First-principles data

We ran r2SCAN meta-GGA on a Zn atom (bonded to 4 O; 2.10 Å from the defect) at interstitial H (charge -1; as a hydroxyl; nearest metals Zn at 2.1 Å, Ga at 2.4 Å, In at 2.5 Å, Zn at 2.6 Å and Zn at 2.7 Å) in amorphous InGaZnO4 (remark: not checked against measurements; a learned potential made the glass; metals trap two of the electrons, and in HSE06 such forms are almost never as stable as charge +1; includes a lasting rearrangement of the glass; without the cell's charged background, about 0.2 eV higher per unit of positive charge; with the core hole its sign may differ) and found that its initial-state Zn 1s binding-energy shift (relative to its element's mean in the defect-free film) is 0.20 eV and its initial-state Zn 1s binding-energy shift (relative to the same atom without the defect) is 0.58 eV.